| compound | system | functional | remark | result |
|---|---|---|---|---|
| Ga-Zn-O in the amorphous phase (Ga:Zn at. ratio 1:1) | Ga atom (bonded to 4 O; 3.32 Å from the defect) at an O vacancy holding one H (charge +1; as H on metal; the missing O was bonded to 2 Ga and 1 Zn; nearest metals Ga at 1.8 Å, Ga at 2.7 Å, Zn at 3.0 Å, Zn at 3.5 Å and Ga at 3.6 Å) | HSE06 on r²SCAN geometries | such values missed their lab check; a learned potential made the glass | ⁷¹Ga C_Q 27.8 MHz |
| amorphous In-Ga oxide (In:Ga = 1:5) | Ga atom (bonded to 5 O; 3.81 Å from the defect) at interstitial H (charge -1; as H on metal; nearest metals Ga at 1.5 Å, Ga at 2.7 Å, Ga at 2.8 Å, Ga at 2.9 Å and Ga at 3.1 Å) | HSE06 on r²SCAN geometries | such values missed their lab check; a learned potential made the glass; usually not the lowest form at this charge; the sign means little, as η is near 1 | ⁷¹Ga C_Q 11.3 MHz |
| Ga-Zn-O in the amorphous phase (Ga:Zn at. ratio 2:1) | Ga atom (bonded to 4 O and 1 H; to 4 O without the defect; 1.94 Å from the defect) at an O vacancy with two H 3.4 and 5.8 Å away (charge +2; as one H on metal and a hydroxyl; the missing O was bonded to 2 Ga and 1 Zn; the metals nearest to the vacant site are Ga at 1.7 Å, Ga at 2.0 Å, Zn at 2.2 Å, Ga at 3.3 Å and Zn at 3.4 Å) | r2SCAN | such values missed their lab check; a learned potential made the glass; includes a lasting rearrangement of the glass; the sign means little, as η is near 1 | ⁷¹Ga C_Q 14.4 MHz; electric field gradient asymmetry parameter 0.92 |
| Ga-Zn-O in the amorphous phase (Ga:Zn at. ratio 1:2) | Ga atom (bonded to 5 O at 1.84 to 2.14 Å), defect-free, quenched sample 5 | LAK on r²SCAN geometries | such values missed their lab check; a learned potential made the glass | ⁷¹Ga C_Q -23.7 MHz |
| amorphous In-Ga-Zn-O (In:Ga:Zn = 3:1:2) | Ga atom (bonded to 4 O; 3.78 Å from the defect) at interstitial H (charge +1; as a hydroxyl; nearest metals Zn at 2.4 Å, Zn at 2.5 Å, Zn at 2.7 Å, Zn at 2.8 Å and Ga at 3.1 Å) | LAK on r²SCAN geometries | such values missed their lab check; a learned potential made the glass; the sign means little, as η is near 1 | ⁷¹Ga C_Q -12.7 MHz |
| amorphous In-Ga-Zn oxide (In:Ga:Zn = 1:4:1) | Ga atom (bonded to 4 O; 3.95 Å from the defect) at an O vacancy holding one H (charge +1; as H on metal; the missing O was bonded to 2 Ga and 1 Zn; nearest metals Ga at 1.7 Å, Ga at 2.2 Å, Zn at 2.7 Å, Ga at 2.9 Å and Ga at 3.5 Å) | LAK on r²SCAN geometries | such values missed their lab check; a learned potential made the glass | ⁷¹Ga C_Q 13.4 MHz |
| amorphous-phase Ga2O3 | Ga atom (bonded to 4 O; 2.38 Å from the defect) at an O vacancy with one H 2.4 Å away (charge -1; as H on metal; the missing O was bonded to 4 Ga; the metals nearest to the vacant site are Ga at 1.2 Å, Ga at 1.5 Å, Ga at 3.2 Å, Ga at 3.4 Å and Ga at 3.4 Å) | LAK on r²SCAN geometries | such values missed their lab check; a learned potential made the glass; metals trap two of the electrons | ⁷¹Ga C_Q 18.9 MHz |
| amorphous In-Ga oxide (In:Ga = 1:2) | Ga atom (bonded to 4 O; 3.76 Å from the defect) at an O vacancy (charge +2; the missing O was bonded to 3 Ga; nearest metals Ga at 2.2 Å, Ga at 2.6 Å, Ga at 2.6 Å, Ga at 3.1 Å and Ga at 3.2 Å) | LAK on r²SCAN geometries | such values missed their lab check; a learned potential made the glass; includes a lasting rearrangement of the glass | ⁷¹Ga C_Q -10.0 MHz |
| amorphous In-Ga-Zn oxide (In:Ga:Zn = 1:2:1) | Ga atom (bonded to 4 O; 2.60 Å from the defect) at an O vacancy with one H 3.3 Å away (charge -1; as H on metal; the missing O was bonded to 2 Ga and 1 Zn; the metals nearest to the vacant site are In at 1.5 Å, Ga at 1.8 Å, Zn at 2.1 Å, In at 3.2 Å and Ga at 3.3 Å) | LAK on r²SCAN geometries | such values missed their lab check; a learned potential made the glass; metals trap two of the electrons, and in HSE06 such forms are almost never as stable as charge +1; the sign means little, as η is near 1 | ⁷¹Ga C_Q 12.6 MHz |
| In-Ga-O in the amorphous phase (In:Ga at. ratio 2:1) | Ga atom (bonded to 4 O; 3.52 Å from the defect) at an O vacancy holding one H (charge +1; as H on metal; the missing O was bonded to 1 In and 2 Ga; nearest metals Ga at 1.9 Å, Ga at 2.5 Å, In at 2.6 Å, In at 2.9 Å and Ga at 3.6 Å) | LAK on r²SCAN geometries | such values missed their lab check; a learned potential made the glass | ⁷¹Ga C_Q 16.2 MHz |
| amorphous In-Ga-Zn-O (In:Ga:Zn = 2:1:3) | Ga atom (bonded to 5 O; 3.69 Å from the defect) at interstitial H (charge +1; as a hydroxyl; nearest metals Zn at 2.4 Å, Zn at 2.5 Å, In at 2.5 Å, Ga at 2.7 Å and In at 2.7 Å) | HSE06 on r²SCAN geometries | such values missed their lab check; a learned potential made the glass; includes a lasting rearrangement of the glass | ⁷¹Ga C_Q -13.1 MHz |
| amorphous In-Ga-Zn-O (In:Ga:Zn = 3:2:1) | Ga atom (bonded to 5 O at 1.88 to 2.32 Å), defect-free, quenched sample 5 | r²SCAN with semicore states | such values missed their lab check; a learned potential made the glass | ⁷¹Ga C_Q -18.7 MHz |
| Ga-Zn-O in the amorphous phase (Ga:Zn at. ratio 5:1) | Ga atom (bonded to 5 O; 3.84 Å from the defect) at an O vacancy holding one H (charge +1; as H on metal; the missing O was bonded to 2 Ga and 1 Zn; nearest metals Ga at 1.6 Å, Zn at 2.3 Å, Ga at 2.8 Å, Ga at 2.8 Å and Ga at 3.2 Å) | HSE06 on r²SCAN geometries | such values missed their lab check; a learned potential made the glass | ⁷¹Ga C_Q -11.6 MHz |
| amorphous In-Ga-Zn-O (In:Ga:Zn = 1:3:6) | Ga atom (bonded to 4 O; 3.16 Å from the defect) at interstitial H (charge -1; as H on metal; nearest metals In at 1.8 Å, Zn at 1.9 Å, Zn at 2.5 Å, Zn at 3.0 Å and Zn at 3.0 Å) | HSE06 on r²SCAN geometries | such values missed their lab check; a learned potential made the glass; usually not the lowest form at this charge | ⁷¹Ga C_Q -16.0 MHz |
| amorphous In-Ga-Zn-O (In:Ga:Zn = 2:3:1) | Ga atom (bonded to 4 O; 3.01 Å from the defect) at interstitial H (charge -1; as H on metal; nearest metals Ga at 1.6 Å, Ga at 2.3 Å, Ga at 2.5 Å, Ga at 2.7 Å and Ga at 3.0 Å) | r2SCAN | such values missed their lab check; a learned potential made the glass; usually not the lowest form at this charge; the sign means little, as η is near 1 | ⁷¹Ga C_Q 8.2 MHz; electric field gradient asymmetry parameter 0.98 |
| amorphous In-Ga-Zn-O (In:Ga:Zn = 1:3:2) | Ga atom (bonded to 5 O; 2.79 Å from the defect) at interstitial H (charge -1; as a hydroxyl; nearest metals Ga at 2.4 Å, Ga at 2.7 Å, Ga at 2.7 Å, In at 2.7 Å and In at 2.8 Å) | r2SCAN | such values missed their lab check; a learned potential made the glass; metals trap two of the electrons, and in HSE06 such forms are almost never as stable as charge +1 | ⁷¹Ga C_Q 15.2 MHz; electric field gradient asymmetry parameter 0.70 |
| amorphous In-Ga-Zn-O (In:Ga:Zn = 5:1:6) | Ga atom (neighbours O at 1.83, 1.86 and 1.88 Å; H at 1.57 Å; nearest metal In at 3.05 Å; 1.57 Å from the defect) at an O vacancy with one H 3.2 Å away (charge -1; as H on metal; the missing O was bonded to 1 In, 1 Ga and 1 Zn; the metals nearest to the vacant site are In at 1.7 Å, In at 2.0 Å, In at 2.3 Å, Zn at 2.3 Å and Zn at 3.7 Å) | r2SCAN | such values missed their lab check; a learned potential made the glass; the structure isn't a minimum in HSE06; metals trap two of the electrons, and in HSE06 such forms are almost never as stable as charge +1 | ⁷¹Ga C_Q -17.6 MHz; electric field gradient asymmetry parameter 0.53 |
| In-Ga-O in the amorphous phase (In:Ga at. ratio 3:1) | Ga atom (bonded to 5 O; 3.91 Å from the defect) at an O vacancy holding one H (charge +1; as H on metal; the missing O was bonded to 4 In; nearest metals In at 1.9 Å, In at 2.3 Å, In at 2.6 Å, In at 2.8 Å and In at 3.3 Å) | LAK on r²SCAN geometries | such values missed their lab check; a learned potential made the glass | ⁷¹Ga C_Q 22.8 MHz |
| Ga-Zn-O in the amorphous phase (Ga:Zn at. ratio 1:5) | Ga atom (bonded to 4 O; 2.72 Å from the defect) at an O vacancy (charge +2; the missing O was bonded to 1 Ga and 2 Zn; nearest metals Zn at 2.2 Å, Zn at 2.3 Å, Ga at 2.7 Å, Ga at 3.1 Å and Zn at 3.3 Å) | r2SCAN | such values missed their lab check; a learned potential made the glass; includes a lasting rearrangement of the glass | ⁷¹Ga C_Q 17.8 MHz; electric field gradient asymmetry parameter 0.63 |
| amorphous In-Ga-Zn-O (In:Ga:Zn = 1:1:2) | Ga atom (bonded to 4 O at 1.81 to 1.87 Å), defect-free, quenched sample 8 | r²SCAN with semicore states | such values missed their lab check; a learned potential made the glass | ⁷¹Ga C_Q 17.1 MHz |
| amorphous InGaZnO4 | Ga atom (with a share of the trapped electrons; neighbours O at 1.85, 1.87 and 1.91 Å; nearest metal In at 2.68 Å; 3.06 Å from the defect) at an O vacancy holding one H (charge -1; as H on metal; the missing O was bonded to 1 In, 2 Ga and 1 Zn; nearest metals Zn at 1.9 Å, Ga at 1.9 Å, In at 2.5 Å, Ga at 2.9 Å and Ga at 3.1 Å) | LAK on r²SCAN geometries | such values missed their lab check; a learned potential made the glass; it may ionize in a larger cell; metals trap two of the electrons, and in HSE06 such forms are almost never as stable as charge +1; includes a lasting rearrangement of the glass; the sign means little, as η is near 1 | ⁷¹Ga C_Q 17.0 MHz; electric field gradient asymmetry parameter 0.95 |
| In-Ga-O in the amorphous phase (In:Ga at. ratio 1:1) | Ga atom (bonded to 5 O; 3.31 Å from the defect) at interstitial H (charge -1; as H on metal; nearest metals Ga at 1.6 Å, In at 2.0 Å, Ga at 2.7 Å, In at 2.7 Å and Ga at 3.3 Å) | HSE06 on r²SCAN geometries | such values missed their lab check; a learned potential made the glass; usually not the lowest form at this charge | ⁷¹Ga C_Q 12.4 MHz |